Computed values

crystal; space group; method; remark; E_f [eV atom⁻¹]
ZrGe; P63/mmc; GGA-PBEsol; -; -0.61
Sc3FeO6; R-3, no. 148; r²SCAN; not the ground state; -3.30